Simulation summary

Yb [P63/mmc] by r2SCAN meta-GGA → reflectance at a wavelength of 450 nm 61 %, reflectance at a wavelength of 550 nm 59 %, reflectance at a wavelength of 633 nm 56 %, reflectance at a wavelength of 650 nm 56 %
SrIn6Sn2 [P4/mmm] by r2SCAN meta-GGA → plasma energy ħω_p 5.14 eV, Fermi velocity vF (rms) 8.18 ×10⁵ m/s, product of resistivity and mean free path 16.5 ×10⁻¹⁶ Ω m², minimum plasma energy ħω_p 4.90 eV, highest plasma frequency ωp in any direction 5.26 eV, ρ × λ (best axis) 16.2 ×10⁻¹⁶ Ω m²
Sc-In-Al compound Sc3InAl2 [P4/mmm] by r2SCAN meta-GGA → g(EF) 0.49 per eV per atom
YCoSi [P4/nmm] by r2SCAN meta-GGA → shortest Co–Si distance 2.34 angstrom, shortest Y–Co distance 2.87 angstrom
SrLaPS [R3m] by r2SCAN+rVV10 → average QTAIM atomic volume of Sr 19.3 Å³, average QTAIM atomic volume of La 22.2 Å³, average QTAIM atomic volume of P 35.9 Å³, average QTAIM atomic volume of S 33.7 Å³
Ga3Pb3SbSi2O14 [P321] by r2SCAN meta-GGA → bulk modulus of elasticity 112 GPa
YZr2Cu4Si4 (yttrium zirconium copper silicide) [Immm] by r2SCAN meta-GGA → lightness in the CIE L*a*b* color space 76, CIELAB a* (+ red, − green) 1, CIELAB b* -1, C* (CIELAB color) 2
Ni-Pd-Pt compound NiPd14Pt [Amm2] by r2SCAN meta-GGA → shortest Ni–Pd distance 2.72 angstrom, closest Pd–Pd contact distance 2.73 angstrom, shortest Pd–Pt distance 2.73 angstrom
K8PaO6 (potassium protactinium oxide) [R-3] by r2SCAN+rVV10 → mean atoms-in-molecules (AIM) charge on K 0.72 e, mean atoms-in-molecules (AIM) charge on Pa 2.84 e, mean atoms-in-molecules (AIM) charge on O -1.39 e
CePd2Si (cerium palladium silicide) [Pnma] by r2SCAN meta-GGA → volume scaling exponent of the magnetic moment 0.92, bulk modulus of elasticity 111 GPa
Pb3In2Br8 [C2/m] by r2SCAN+rVV10 → cell volume per atom 38.2 Å3/atom
Sc-Ni-Ga compound Sc2Ni4Ga3 [Cmce] by r2SCAN meta-GGA → real dielectric function ε1(633 nm) -5.0, dielectric loss factor ε″ at 633 nm wavelength 18